DFT (PBE) gives CsRh4Pb4 (space group I4/m) a crystallographic density Dx of 9.10 g/cm3, an E_hull (compound itself excluded from the hull) of 206 meV per atom, an energy of cohesion of 3.83 eV/atom and a D(EF) of 0.75 per eV per atom.

r2SCAN meta-GGA predicts that Hf2CoCu (space group Fm-3m) has a crystallographic density Dx of 12.18 g/cm3, an E_hull (compound itself excluded from the hull) of 56 meV per atom, an energy of cohesion of 5.58 eV/atom and a D(EF) of 0.54 per eV per atom.

r2SCAN meta-GGA predicts that ScPt2Sn (space group P63/mmc) has a crystallographic density Dx of 12.33 g/cm3, an E_hull (compound itself excluded from the hull) of 15 meV per atom, an energy of cohesion of 5.67 eV/atom and a D(EF) of 0.40 per eV per atom.

r2SCAN meta-GGA gives layered LiCoO2 (space group R-3m) a crystallographic density Dx of 5.12 g/cm3, an E_hull (compound itself excluded from the hull) of -53 meV per atom and an energy of cohesion of 4.75 eV/atom. Experimentally, LiCoO2 (R-3m) has a density of 5.06 g/cm³ (α-NaFeO2 type, theoretical density of the crystal).